- β-Co, (001) facet, thickness t = 5.2 Å: EAM (force field) specific surface energy 2.8 J m⁻² [experimental value: Co (Fm-3m): mean surface energy = 2.282 J/m² (high temperature, near melting point)]
- tetragonal InAgSe$_2$, (110) facet, thickness t = 6.4 Å: rev-vdW-DF2 (remark: doubtful: it includes the strain energy of another functional's geometry) specific surface energy 0.4 J m⁻²
- AlCuCo [I4mm, No. 107], (110) facet, thickness t = 4.0 Å: PET-OMat-S (machine-learned potential) specific surface energy 1.6 J m⁻²
- CSi3 [Fmm2], (100) surface, 10.2 Å film: DFT-PBE specific surface energy 1.1 J m⁻²
- IrNiGe2 [Pmn21], (100) surface, 7.3 Å film: revPBE (remark: doubtful: it includes the strain energy of another functional's geometry) specific surface energy 1.6 J m⁻²
- h-MgO [P6$_3$/mmc, No. 194], (11-20) facet, thickness t = 3.5 Å: rigid-ion Morse (force field) specific surface energy 1.1 J m⁻² [experimental value: MgO (Fm-3m): surface energy = 1.2 J/m² (298 K)]
- Mo$_5$Ti [P2/m, No. 10], (100) facet, thickness t = 10.9 Å: DFT-PBE (remark: doubtful: it includes the strain energy of another functional's geometry) specific surface energy 3.2 J m⁻²
- clausthalite (PbSe), (110) facet, thickness t = 19.8 Å: SCAN (remark: doubtful: it includes the strain energy of another functional's geometry) specific surface energy 0.4 J m⁻²
- AlBN$_2$ [R3m, No. 160], (11-20) facet, thickness t = 8.6 Å: PET-OMAD-S (machine-learned potential) specific surface energy 1.3 J m⁻²
- C54 TiGe$_2$ [Fddd, No. 70], (100) facet, thickness t = 3.7 Å: PET-OMat-S (machine-learned potential) specific surface energy 1.3 J m⁻²
- ilmenite-type SnMgO$_3$, (0001) facet, thickness t = 18.8 Å: revPBE+D3(BJ) (remark: doubtful: it includes the strain energy of another functional's geometry) specific surface energy 1.6 J m⁻²
- ScBSe3 [I-4m2], (100) surface, 5.4 Å film: PET-MAD-S 1.6 (machine-learned potential) specific surface energy 0.9 J m⁻²